DFT results

monoclinic KSc2InSe4 (C2/m)
functional: r2SCAN+rVV10
crystallographic density D_x: 4.59 g/cm³
formation energy with respect to competing phases: 13 meV/atom
crystal binding energy relative to isolated atoms: 4.48 eV atom⁻¹

tetragonal Mn4Fe3ZnC2 (P4/mmm)
functional: DFT-r2SCAN
crystallographic density D_x: 6.67 g/cm³
formation energy with respect to competing phases: 101 meV/atom
crystal binding energy relative to isolated atoms: 4.33 eV atom⁻¹
density of states at the Fermi level: 0.44 per eV per atom

ilmenite-type KSbO3
functional: optB86b-vdW
crystallographic density D_x: 4.45 g/cm³

CdV2(P2O7)2 (P-1)
functional: r2SCAN+U
crystallographic density D_x: 3.73 g/cm³
formation energy with respect to competing phases: -7 meV/atom

triclinic Mg2(SO4)(TeO3) (P1)
functional: DFT-r2SCAN
crystallographic density D_x: 3.51 g/cm³
crystal binding energy relative to isolated atoms: 4.57 eV atom⁻¹

CuPt-ordered In2AsP
functional: r2SCAN+rVV10
crystallographic density D_x: 5.20 g/cm³
formation energy with respect to competing phases: 6 meV/atom
crystal binding energy relative to isolated atoms: 3.33 eV atom⁻¹

trigonal CsCr3O8 (P-3m1)
functional: r2SCAN+U
crystallographic density D_x: 3.38 g/cm³
formation energy with respect to competing phases: 10 meV/atom

hexagonal FeAlRh2O6 (P-6m2)
functional: r2SCAN+U
crystallographic density D_x: 6.17 g/cm³

monoclinic Ba2Ca(BO3)2 (C2/m)
functional: DFT-PBE
crystallographic density D_x: 4.59 g/cm³
formation energy with respect to competing phases: -26 meV/atom
crystal binding energy relative to isolated atoms: 6.21 eV atom⁻¹

triclinic AgBiP2S6 (P-1)
functional: r2SCAN+rVV10
crystallographic density D_x: 4.33 g/cm³
formation energy with respect to competing phases: -26 meV/atom
crystal binding energy relative to isolated atoms: 3.48 eV atom⁻¹

monoclinic Bi2Hg3S2Cl8 (C2/m)
functional: r2SCAN+rVV10
crystallographic density D_x: 5.71 g/cm³
formation energy with respect to competing phases: -23 meV/atom
crystal binding energy relative to isolated atoms: 2.53 eV atom⁻¹
observed: Bi2Hg3S2Cl8 (monoclinic): density = 5.744 g/cm³ (X-ray density)

RbFeTi3O8 (Amm2)
functional: DFT-r2SCAN
crystallographic density D_x: 3.67 g/cm³
formation energy with respect to competing phases: 28 meV/atom
crystal binding energy relative to isolated atoms: 6.11 eV atom⁻¹

rhombohedral Co9Ga8Ge2 (R-3m)
functional: DFT-r2SCAN
crystallographic density D_x: 8.94 g/cm³
formation energy with respect to competing phases: 35 meV/atom
crystal binding energy relative to isolated atoms: 3.98 eV atom⁻¹
density of states at the Fermi level: 0.30 per eV per atom

hexagonal Li2PtP (P6_3/mmc)
functional: DFT-r2SCAN
crystallographic density D_x: 6.91 g/cm³
crystal binding energy relative to isolated atoms: 3.85 eV atom⁻¹
density of states at the Fermi level: 0.33 per eV per atom

Sr2GeO4 (P21/m)
functional: DFT-PBE
crystallographic density D_x: 4.48 g/cm³
formation energy with respect to competing phases: 25 meV/atom
crystal binding energy relative to isolated atoms: 5.25 eV atom⁻¹

cubic Rb2LiScCl6 (Fm-3m)
functional: DFT-r2SCAN
crystallographic density D_x: 2.81 g/cm³
formation energy with respect to competing phases: -13 meV/atom
crystal binding energy relative to isolated atoms: 3.85 eV atom⁻¹